Simulation summary

Ir on Zr's site in monoclinic ZrO2 (space group P21/c) (net spin 1 μB at charge -2 and 0 μB at charge -3) was studied in DD-r²SCAN (remark: one charge is never the lowest (negative U); the host also self-traps holes; such values missed their lab check), where its emission width at 0 K (hole capture at charge -3) equals 0.47 eV.
An O atom (bonded to 1 In and 3 Ga; 2.95 Å from the defect) at an O vacancy holding two H (charge +2; as one H on metal and a hydroxyl; the missing O was bonded to 1 In, 2 Ga and 1 Zn; nearest metals Ga at 1.8 Å, Ga at 2.3 Å, In at 2.4 Å, Zn at 2.8 Å and Ga at 3.4 Å) in amorphous oxide with a metal composition of In:Ga:Zn = 2:3:1 was studied in LAK on r²SCAN geometries (remark: such values missed their lab check; a learned potential made the glass), where its quadrupole coupling C_Q of ¹⁷O equals 2.87 MHz.
Within DFT-HSE06, an interstitial Ir atom in β-Si3N4 (charge 0, spin 1/2, about C1 symmetry, nucleus: Si with 4 N at 1.73 to 1.75 Å, 3.18 Å from the atom with the most spin) (remark: the isotropic part lacks core polarization) is found to have a principal ²⁹Si hyperfine value (smallest in size) of 0.90 MHz, a principal ²⁹Si hyperfine value (middle in size) of 2.23 MHz and a principal ²⁹Si hyperfine value (largest in size) of 2.37 MHz.
The etch step (*Si)(*SiH)2Si• + FNO(g) → (*Si)(*SiH)2SiF + NO(g) (the dangling bond taking F from FNO) on H-terminated Si(110) (one H per surface Si atom) (supercell cross-section 1.25 nm²) was studied in HSE06-D3(BJ)//r²SCAN+rVV10 with a ωB97M-V cluster correction (remark: r2SCAN+rVV10 missed its lab check on barriers; other bonds change too; semilocal DFT tends to lower or remove radicals' barriers), where its transition-state energy (relative to the separated reactants) equals -0.99 eV.
Within DFT-r2SCAN, polar orthorhombic (Pca21) HfO2 with N on 3.12% of the anion sites and compensating vacancies on 1.56% of the O sites ((001) film, ε_biaxial = -2%, Hf32O61N2 per cell, monodomain, long axis ∥ x_1, P (vs. fluorite) along +x_3) (remark: not checked against measurements) is found to have an elastic constant C11 of 466 GPa, an elastic constant C22 of 425 GPa, an elastic constant C33 of 450 GPa, an elastic constant C23 of 158 GPa, an elastic constant C13 of 142 GPa and an elastic constant C12 of 201 GPa.
The recoil ejection of Mg from the surface of hydroxylated MgO(111), with 13.1 bridging OH per nm² (PKA: Mg with 6 Mg–O bonds to the surface, depth from topmost atom: 2.02 Å, E_PKA = 22.13 eV, direction: outward normal, cell: 0.91 nm², temperature: 0 K, one trajectory) was studied in r²SCAN molecular dynamics, where its kinetic energy of the Mg along the normal (at 33.73 fs) equals 7.46 eV, its kinetic energy of the Mg along the normal (at 40.17 fs) equals 6.10 eV, its kinetic energy of the Mg along the normal (at 48.38 fs) equals 4.78 eV, its kinetic energy of the Mg along the normal (at 55.83 fs) equals 4.02 eV, its kinetic energy of the Mg along the normal (at 66.33 fs) equals 3.32 eV and its kinetic energy of the Mg along the normal (at 75.33 fs) equals 2.92 eV.
Within r²SCAN on a learned potential's geometries, an added bromine atom in amorphous TiSi (average over structural realizations) (remark: a learned potential made the glass; too high, as those sites weren't relaxed in DFT) is found to have a median energy of its other sites above the most stable of 2.44 eV.
the ZrSSe/HfSe2 heterobilayer (ZrSSe on top, ordered Se-Zr-S from the bottom) at the midpoint between the AbC AcB and AbC BaC stackings (atomic planes listed from the bottom, A/B/C for anions, layers strained to share one in-plane unit cell) was studied in optB86b-vdW (remark: not checked against measurements), where its electrostatic potential step (vacuum above minus below) equals -0.2 mV.